Simulation summary

When a tetragonal ScPt₂In(1 1 0) slab in P4/mmm, no. 123 (12.1 Å thick) is calculated with r²SCAN+SOC, the E_vac − EF is 4.29 eV.

We ran r²SCAN on Zr4MoIn3 in P4/mmm and found that its unit-cell parameter a is 3.381 Å and its cell parameter along the c axis is 14.99 Å.

When Ti3NbN4 in Pm-3m is calculated with HSE06, the D(E) averaged from about 0.4 eV below to about 0.4 eV above EF is 0.351 states/eV per atom.

We ran vdW-DF3-opt2 on a cubic NaTl₂AlF₆(1 1 0) slab in Fm-3m, no. 225 (8.8 Å thick) and found that its computed E_gap is 3.91 eV.